Calculated properties

We ran TASK on r2SCAN geometries on InP (F-43m) at a substitutional Ca doping level of 3.1×10²⁰ cm⁻³ (In-site dopant fraction x = 1.56%) (periodic array of neutral dopants, at the undoped r2SCAN+rVV10 lattice, no spin-orbit coupling) (remark: not checked against measurements) and found that its M_rms·V_cell for dopant scattering of holes (q = 0.46 Å⁻¹, states 0.16 eV from E_v) is 28 eV Å³.